First-principles data

Formula & Symmetry & Theory & Result \\
\hline
ReMoSe4 & Cm & rev-vdW-DF2 & crystal density 8.139 g/cm^3; average nearest-neighbor distance 2.523 Å; a-axis lattice constant 13.23 Å; cell length b 3.255 Å; lattice parameter c 5.730 Å; conventional-cell β 98.64 deg \\
NiIn2F5 & Cmcm & r²SCAN & magnetization M 0.00 μ_B/atom \\